DFT results

## CaLaGe₂ (Amm2, #38)
r²SCAN results
colour CIELAB (L*): 71
colour CIELAB (a*): 1
colour CIELAB (b*): 0.00
colour CIELAB (C*): 1

## Ba₂Ag₅Zn₃ (P4̄m2, #115)
r²SCAN results
interband ε2 (3 eV): 5.1
interband ε2 (5 eV): 4.2

## BiPdPtO₆ (P3̄1c, #163)
r²SCAN results
mean Bader charge (Bi): 2.22 e
mean Bader charge (Pd): 1.54 e
mean Bader charge (Pt): 1.74 e
mean Bader charge (O): -0.92 e

## CuV₃(PO₄)₄ (Pm, #6)
r2SCAN+U results
nearest neighbours (P–O): 1.50 Å
nearest neighbours (Cu–O): 1.86 Å
nearest neighbours (V–O): 1.89 Å

## SrCr(AsO₄)₂ (C2/m, #12)
r2SCAN+U results
elastic constant (C11): 108 GPa
elastic constant (C12): 50.7 GPa
elastic constant (C13): 28.5 GPa
elastic constant (C22): 215 GPa
elastic constant (C23): 55.4 GPa
elastic constant (C33): 112 GPa

## RbTl₂UBr₈ (P2/m, #10)
r2SCAN+rVV10 results
electrons per atom (filled shells, Rb 4p): 6.0
band centre from the valence band top (filled shells, Rb 4p): -9.91 eV
electrons per atom (filled shells, Tl 6s): 1.9
band centre from the valence band top (filled shells, Tl 6s): -3.55 eV
electrons per atom (filled shells, Tl 6p): 0.8
electrons per atom (filled shells, U 6d): 2.5

## ScFe2CP (Cmcm)
r²SCAN results
elastic constant (C44): 78.3 GPa
elastic constant (C55): 113 GPa
elastic constant (C66): 72.3 GPa

## Gd (Cmme, #67)
r²SCAN results
permittivity at 633 nm (ε1): -4.9
permittivity at 633 nm (ε2): 16